According to r2SCAN+D4, the (100) surface of Au3Al2 (Pnma) (17.9 Å film) has a work function of 4.4 eV.
According to MS0, a NiAuSn<sub>4</sub>(001) slab (P2<sub>1</sub>/c, no. 14) (13.2 Å film) has a work function of 4.4 eV.
At the r2SCAN+rVV10 level, a SrIn<sub>5</sub>(10-10) slab (P6/mmm, no. 191) (17.9 Å film) shows a work function of 4.1 eV.
According to HSEsol, a Pu<sub>2</sub>Ni<sub>2</sub>In(100) slab (P4/mbm, no. 127) (10.6 Å film) (remark: not the ground state) has a work function of 3.0 eV.
At the DFT (PBEsol) level, an YNpSb<sub>2</sub>(110) slab (P4/mmm, no. 123) (6.1 Å film) shows a work function of 4.2 eV.
According to DFT (r2SCAN), a Sc<sub>4</sub>TiIn<sub>5</sub>(101) slab (P4/mmm, no. 123) (9.3 Å film) (remark: doubtful) has a work function of 3.7 eV.
At the DFT (PBEsol) level, a (100) film of CaZnGa<sub>3</sub> (about 8 Å thick) shows a work function of 4.0 eV.
At the HSE03 level, a ZrTi<sub>4</sub>Ir(100) slab (C2/m, no. 12) (4.0 Å film) shows a work function of 3.8 eV.
At the optB88-vdW level, a Ti<sub>5</sub>WRu<sub>4</sub>(110) slab (P4/mmm, no. 123) (8.6 Å film) shows a work function of 4.3 eV.
According to GAM, an Au<sub>5</sub>Cu<sub>4</sub>Ga<sub>2</sub>(100) slab (C2/m, no. 12) (12.8 Å film) has a work function of 4.4 eV.
At the DFT (r2SCAN) level, a Ti<sub>3</sub>GaO(110) slab (Cmcm, no. 63) (8.9 Å film) shows a work function of 3.6 eV.
According to DFT (PBEsol), a sheet of ZrSnTe<sub>4</sub> has a work function of 5.2 eV.
At the DFT (PBEsol) level, a Sr<sub>3</sub>IrN<sub>3</sub>(0001) slab (P6<sub>3</sub>/m, no. 176) (13.1 Å film) shows a work function of 2.9 eV.
At the DFT (PBEsol) level, Nb replacing W in a sheet of ordered W<sub>0.5</sub>Mo<sub>0.5</sub>Te<sub>2</sub> (1 in 6) shows a work function of 5.0 eV.
According to hybrid DFT (HSE06), an ordered Mg<sub>0.75</sub>Zn<sub>0.25</sub>Au(110) slab (P4/mmm, no. 123) (6.9 Å film) has a work function of 4.2 eV.
According to DFT (PBEsol), a Ru<sub>2</sub>Ir<sub>2</sub>CuAl<sub>3</sub>(10-10) slab (R-3m, no. 166) (4.9 Å film) has a work function of 4.9 eV.
At the hybrid DFT (HSE06) level, a (110) film of MoNi<sub>2</sub>Zn (about 7 Å thick, with Ti for the outermost Mo) shows a work function of 4.1 eV.
According to WC, a sheet of HfTi<sub>2</sub>Te<sub>6</sub> has a work function of 5.0 eV.
At the DFT (PBEsol) level, the (100) surface of LaScTiIr2 (I-4m2) (8.5 Å film) shows a work function of 3.3 eV.
At the DFT (r2SCAN) level, a sheet of HfTi<sub>2</sub>VSe<sub>8</sub> (P2/m, no. 10) (2 layers) shows a work function of 5.8 eV.
According to DFT (r2SCAN), a ZrTiCu(100) slab (P4/nmm, no. 129) (4.6 Å film) has a work function of 3.6 eV.
According to DFT (r2SCAN), a HfPdSi(001) slab (Pnma, no. 62) (15.1 Å film) has a work function of 3.8 eV.
According to hybrid DFT (HSE06), a Hf<sub>2</sub>ZrC<sub>3</sub>(110) slab (I4/mmm, no. 139) (9.3 Å film) has a work function of 4.1 eV.
At the DFT-LDA level, a BaMg<sub>5</sub>Au<sub>2</sub>(100) slab (Immm, no. 71) (10.8 Å film) shows a work function of 2.8 eV.
At the r2SCAN+D4 level, an AuAl(001) slab (P4/nmm, no. 129) (10.5 Å film) shows a work function of 4.2 eV.
At the TM level, a (010) film of Ta<sub>3</sub>Al (about 10 Å thick (on the ordered crystal's own axes)) shows a work function of 4.5 eV.
At the optB88-vdW level, a BaSrGe<sub>3</sub>(001) slab (Cmcm, no. 63) (10.5 Å film) shows a work function of 2.7 eV.
According to hybrid DFT (HSE06), a VW(111) slab (Fd-3m, no. 227) (14.1 Å film) has a work function of 3.8 eV.
At the DFT (PBEsol) level, a MnRu<sub>5</sub>Ga<sub>4</sub>(101) slab (P4/mmm, no. 123) (11.7 Å film) shows a work function of 4.2 eV.
According to hybrid DFT (HSE06), the (100) surface of HfTaC2 (P4/nmm) (8.0 Å film) has a work function of 3.6 eV.
According to DFT (PBEsol), a W<sub>2</sub>Al(11-20) slab (P-3m1, no. 164) (11.1 Å film) has a work function of 4.9 eV.
According to HSE12+SOC, the (110) surface of Nb3W2Mo (P4mm) (6.8 Å film) has a work function of 4.7 eV.